Simulation summary

bare (110)-oriented tungsten surface, surface W atom (bonded to H and 10 W, and to C of the adsorbate; level with the adsorbate-free surface's top heavy atom; one of 2 alike) beside intact adsorbed MgCp2, adsorption density 0.88 nm⁻² / RPBE ΔSCF on r2SCAN+rVV10 geometries (remark: its lab check passed, but had no case like this; partly dissociated, with a bond stretched by over 18%) / core-level W 4f7/2 binding energy (from the Fermi level, calibrated to one measured line) 31.11 eV / core-level W 4f7/2 binding-energy shift (relative to the substrate's own line) -0.29 eV
a-HfO2 (6.7 OH/nm²), C atom (bonded to 2 H and 2 C; one of 2 alike) of intact adsorbed BuNH2, adsorption density 0.84 nm⁻² / HSE06 ΔSCF on r2SCAN+rVV10 geometries (remark: not checked against measurements; one small patch, and a learned potential made the glass) / core-level C 1s binding-energy shift (relative to C bonded to 2 H and 2 C in gaseous BuNH2, a mean over 2 such atoms) -0.83 eV
α-GaN, defect pair of Mn substituting for Ga and a N monovacancy (MnGa–VN), charge -1, spin 2, about C1 symmetry, nucleus: Ga with 3 N at 1.95 to 1.98 Å, 2.83 Å from the atom with the most spin / DD-PBE0 on HSE06 geometries (remark: may be spin-contaminated) / quadrupole coupling eQVzz/h of ⁶⁹Ga 19.8 MHz / net spin on the atom (in its Voronoi cell) -0.039 electrons
gas-phase ligand-exchange reaction RuOF4 + Zn(C2H5)2 → RuO(C2H5)F3 + Zn(C2H5)F / transition-state theory with Eckart tunneling on PBE0-D3(BJ)//ωB97X-D3(BJ) (ωB97X-V for some structures) (remark: not checked against measurements; a lower saddle may exist; overstated, as the saddle lies below the reactants) / log10 of the rate constant in cm³ molecule⁻¹ s⁻¹ (100 °C, high-pressure limit) -13.6 / log10 of the rate constant in cm³ molecule⁻¹ s⁻¹ (200 °C, high-pressure limit) -13.9 / log10 of the rate constant in cm³ molecule⁻¹ s⁻¹ (300 °C, high-pressure limit) -14.1 / log10 of the rate constant in cm³ molecule⁻¹ s⁻¹ (400 °C, high-pressure limit) -14.2
Au (Fm-3m), free-standing 1.19 nm thick (111) film, 5 atomic layers, with 6.8 N atoms/nm² adsorbed in an ordered layer on the top face / DFT-r2SCAN (remark: not checked against measurements; the adsorbed layer is unstable against desorbing as molecules) / adsorption energy per N atom (against ½ N2, negative if bound, without zero-point energy) 2.74 eV
bare C54-phase TiSi2(001), surface Ti atom (bonded to 8 Si, and to O and C of the adsorbate; level with the adsorbate-free surface's top heavy atom) beside intact adsorbed Mo(CO)6, adsorption density 0.64 nm⁻² / RPBE ΔSCF on r2SCAN+rVV10 geometries (remark: its lab check passed, but had no case like this; the thin slab distorts; the surface is metastable, as it has a lower form; its calibration, in a metal, may not carry over; at best metastable, as a reacted form is lower) / core-level Ti 2p3/2 binding energy (from the Fermi level, calibrated to one measured line) 453.91 eV
a-InGaO (In:Ga = 3:1), O atom (bonded to 3 In and 1 Ga at 1.98 to 2.22 Å), quenched, defect-free, sample ID 8 / r2SCAN with semicore states (remark: such values missed their lab check; a learned potential made the glass) / quadrupole coupling C_Q of ¹⁷O 2.85 MHz
θ-Al2O3 (C2/m, monoclinic), defect pair of F substituting for O and Mg substituting for Al (FO–MgAl), charge -1, spin 1/2, on the O site with 3 Al at a mean 1.83 Å and the Al site with 6 O at a mean 1.93 Å, about C1 symmetry, nucleus: Al with 6 O at 1.78 to 2.04 Å, 3.23 Å from the atom with the most spin / r2SCAN on HSE06 geometries (remark: this charge is never the stable one) / quadrupole coupling eQVzz/h of ²⁷Al -8.12 MHz / net spin on the atom (in its Voronoi cell) 0.014 electrons